Calculations on MgFeAlH6 [F-43m] with r²SCAN yield a theoretical density of 3.16 g/cm^3, an E_hull (compound itself excluded from the hull) of 162 meV per atom, a cohesive energy (E_coh) of 2.72 eV/atom and a total DOS at the Fermi energy of 0.12 per eV per atom.
Calculations on Ba2SnSbO6 [Fm-3m] with r²SCAN yield a theoretical density of 6.90 g/cm^3, an E_hull (compound itself excluded from the hull) of 57 meV per atom, a cohesive energy (E_coh) of 5.00 eV/atom and a total DOS at the Fermi energy of 0.08 per eV per atom.